{"compound": "amorphous InGaZnO4 of low density (4.75 g/cm³)", "system": "O atom (bonded to 1 In, 1 Ga and 1 Zn at 1.87 to 2.10 Å), defect-free, quenched sample 7", "method": "r²SCAN with semicore states", "remark": "such values missed their lab check; a learned potential made the glass", "oxygen-17 quadrupolar coupling C_Q [MHz]": 4.97}